According to DFT (PBEsol), Ag7AuCa2P4 in Pm, monoclinic ((001)-plane biaxial strain: -2.4%) has a volume of 17.5 Å3/atom. At the SevenNet-l3i5 (machine-learned potential) level, Hf3Sn in P63/mmc, hexagonal shows a volume of 21.7 Å3/atom. According to SG4, KNbSe2 in P63/mmc has a formation energy per atom of -1.03 eV per atom. According to DFT (LDA), Ti3CrGe4 in R-3m has a calculated band gap Eg of 0.00 eV. At the r2SCAN+SOC level, A15 IrTi3 (under uniaxial strain of +2% in the [001] direction) shows a N(E) within ~0.2 eV of EF of 1.221 states/eV per atom, an E_strained − E_unstrained of 0.786 meV per atom and a uniaxial stress (tension positive) of 1.146 GPa. According to DFT (r2SCAN), ordered PtSi0.25Ge0.75 in Pm, monoclinic (+2% (100) biaxial strain, out-of-plane dimension fixed) has a mean nearest-neighbour distance of 2.471 Å, a shortest bond length from Pt to its first coordination sphere of 2.392 Å and a longest Pt–X distance (X = first-shell neighbor) of 3.159 Å. At the PBEsol+D3 level, ordered In0.5Ga0.5S0.75Te0.25 in Pm, monoclinic (remark: doubtful: it includes the strain energy of another functional's geometry) shows a formation energy per atom of -0.51 eV per atom. According to TASK, F6MgTi in Fm-3m, cubic (remark: doubtful) has an average electron effective mass of 7.69 m_e. At the DFT (LDA) level, Ag2Cl6NaSc in R3, rhombohedral shows a directionally averaged hole effective mass (harmonic mean) of 2.243 m_e. At the DFT (PBEsol) level, Al2Co2NiRu in P3m1, trigonal shows a net magnetic moment μ of 0.29 μB/atom. According to DFT (LDA), Ir3Al in I4/mcm (at 10 GPa) has a N(E) within ~0.2 eV of EF of 0.773 states/eV per atom. According to r2SCAN+rVV10, C4N5Se3 in P-1, triclinic ((001)-plane biaxial strain: -2%) has a volume of 14.0 Å3/atom.